DFT (r2SCAN) run on tetragonal MgNb2Ir3 (space group P4/mmm), neutral Nb_Mg center, 24 atoms/cell finished: DOS within ~0.4 eV of E_F = 0.672 states/eV per atom
rVV10 run on tetragonal U3Si2C2 (space group I4/mmm) finished: DOS within ~0.4 eV of E_F = 1.425 states/eV per atom, spin polarization ratio near the Fermi energy = 46.06 %, maximum site-projected spin moment = 1.315 μB
DFT (LDA) run on tetragonal Zr4AlAs (space group P4/mcc), neutral N_i center, 24 atoms/cell finished: DOS within ~0.4 eV of E_F = 0.697 states/eV per atom
r2SCAN+D3(BJ)-ATM run on orthorhombic PdCu2Se4 (space group Imma), neutral Va_Se center (next to 2 Cu and 2 Pd), 28 atoms/cell finished: DOS within ~0.4 eV of E_F = 0.576 states/eV per atom
r2SCAN+SOC run on rhombohedral HfTa2Nb2C5 (space group R-3m), neutral Va_Hf center, 40 atoms/cell finished: DOS within ~0.4 eV of E_F = 0.300 states/eV per atom
DFT (r2SCAN) run on La2Ni2Au (space group Cmmm), Ba substituting for La, 12.5% Ba finished: DOS within ~0.4 eV of E_F = 0.748 states/eV per atom
DFT (PBEsol) run on orthorhombic BaLaMg5Si3 (space group Imm2) finished: DOS within ~0.4 eV of E_F = 0.411 states/eV per atom, energy of mixing ΔE_mix (reference states: La2Mg5Si3 and Ba2Mg5Si3, both in space group P4mm) = 20.38 meV per atom
hybrid DFT (HSE06) run on hexagonal ZrRh6Ge4 (space group P-6m2), Sn_Ge center (6-fold site), 25% Sn doping finished: DOS within ~0.4 eV of E_F = 0.291 states/eV per atom